Simulation summary

RuRhNi2 [I-4m2]
functional: DFT (PBEsol)
elastic constant C13: 208.1 GPa
elastic constant C33: 438.4 GPa
elastic constant C44: 182.6 GPa
Poisson's ratio (Hill average): 0.285
longitudinal speed of sound in a polycrystal: 6.466 km/s
transverse speed of sound in a polycrystal: 3.545 km/s

Fr5AuBr4 [I4/mmm]
functional: DFT (PBEsol)
elastic constant C13: 3.37 GPa
elastic constant C33: 28.71 GPa
elastic constant C44: 2.61 GPa
Poisson's ratio (Hill average): 0.309
longitudinal speed of sound in a polycrystal: 1.839 km/s
transverse speed of sound in a polycrystal: 0.966 km/s

RuRh2Pt [I-4m2]
functional: DFT (PBEsol)
elastic constant C13: 221.1 GPa
elastic constant C33: 481.1 GPa
elastic constant C44: 219.6 GPa
Poisson's ratio (Hill average): 0.257
longitudinal speed of sound in a polycrystal: 6.023 km/s
transverse speed of sound in a polycrystal: 3.446 km/s

SbAt3 [R-3]
functional: optB88-vdW
elastic constant C13: 7.00 GPa
elastic constant C33: 17.97 GPa
elastic constant C44: 5.63 GPa
Poisson's ratio (Hill average): 0.276

HfSn4S2Se8 [P3m1]
functional: rVV10
elastic constant C13: 17.20 GPa
elastic constant C33: 34.64 GPa
elastic constant C44: 9.24 GPa
Poisson's ratio (Hill average): 0.274

Al2TeSe4 [I4/m]
functional: DFT (PBEsol)
elastic constant C13: 12.22 GPa
elastic constant C33: 89.12 GPa
elastic constant C44: 19.68 GPa
Poisson's ratio (Hill average): 0.148
longitudinal speed of sound in a polycrystal: 3.367 km/s
transverse speed of sound in a polycrystal: 2.163 km/s

Co3Pd4Ni [P-6m2]
functional: DFT (PBEsol)
elastic constant C13: 139.8 GPa
elastic constant C33: 355.1 GPa
elastic constant C44: 59.20 GPa
largest spin moment on one atom: 2.028 μB
Poisson's ratio (Hill average): 0.339

SrAuAg2 [R3m]
functional: DFT-LDA
elastic constant C13: 30.80 GPa
elastic constant C33: 77.39 GPa
elastic constant C44: 22.30 GPa
Poisson's ratio (Hill average): 0.310
longitudinal speed of sound in a polycrystal: 3.310 km/s
transverse speed of sound in a polycrystal: 1.736 km/s

NaRhSe2 [R-3m]
functional: DFT (PBEsol)
elastic constant C13: 37.07 GPa
elastic constant C33: 62.53 GPa
elastic constant C44: 22.74 GPa
Poisson's ratio (Hill average): 0.292
longitudinal speed of sound in a polycrystal: 4.040 km/s
transverse speed of sound in a polycrystal: 2.189 km/s

VRuNiGa [I-4m2]
functional: DFT (PBEsol)
elastic constant C13: 196.6 GPa
elastic constant C33: 318.6 GPa
elastic constant C44: 83.98 GPa
Poisson's ratio (Hill average): 0.366

Co4Cu [I4/m]
functional: DFT (PBEsol)
elastic constant C13: 185.3 GPa
elastic constant C33: 302.5 GPa
elastic constant C44: 154.3 GPa
largest spin moment on one atom: 1.627 μB
Poisson's ratio (Hill average): 0.301
longitudinal speed of sound in a polycrystal: 6.205 km/s

InAl6Sb7 [R3m]
functional: DFT (PBEsol)
elastic constant C13: 28.40 GPa
elastic constant C33: 99.64 GPa
elastic constant C44: 24.41 GPa
Poisson's ratio (Hill average): 0.274
Vickers hardness (empirical estimate): 4.176 GPa